Calculated properties

Q: What does rigid-ion Morse (force field) give for SnSiO4 (P2) (+0.8% biaxial strain in the (010) plane)?
A: The energy relative to the unstrained structure is 0.567 meV atom⁻¹ and the mean biaxial stress (tension positive) is 0.744 GPa.

Task: estimate the GGA-PBEsol result for anti-CdI2-type ditungsten carbide (under biaxial strain of -1.6% in the (0001) plane).
Answer: lattice parameter a 2.983 angstrom, c-axis lattice parameter 4.721 angstrom, crystallographic density D_x 17.33 g/cc, mean nearest-neighbour (NN) spacing 2.107 angstrom, shortest W–neighbor distance in the first coordination shell 2.107 angstrom and longest W bond length in the first coordination shell 2.107 angstrom
In the lab, unstrained W2C (Cd(OH)2 type, P-3m1) shows a = 2.98, c = 4.71 Å (electron diffraction). In the lab, unstrained W2C (Mo2C type, P-3m1) shows a density of 17.34 g/cm³ (x-ray).